4H-carborundum, silicon-site tantalum (Ta_Si), 4H polytype, charge 0, spin 1/2, on the quasi-cubic site of Si, about C1 symmetry, nucleus: Si with 4 C at 1.87 to 1.91 Å, 2.99 Å from the atom with the most spin
functional: hybrid DFT (HSE06)
remark: not fully relaxed; rough, as it's sensitive to the k-mesh; the isotropic part lacks core polarization
²⁹Si A-tensor principal component of least magnitude: -29.0 MHz
²⁹Si hyperfine parameter A_2 (principal values ordered by magnitude): -29.8 MHz
²⁹Si principal hyperfine coupling constant of largest magnitude: -32.2 MHz

diamond cubic elemental silicon (space group Fd3̄m, no. 227), chlorine substitutional (Cl_Si), charge 0, spin 1/2, about C1 symmetry, nucleus: Si with 4 Si at 2.35 to 2.36 Å, 3.65 Å from the atom with the most spin
functional: hybrid DFT (HSE06)
remark: may be spin-contaminated; the isotropic part lacks core polarization
²⁹Si A-tensor principal component of least magnitude: -29.7 MHz
²⁹Si hyperfine parameter A_2 (principal values ordered by magnitude): -31.5 MHz
²⁹Si principal hyperfine coupling constant of largest magnitude: -38.8 MHz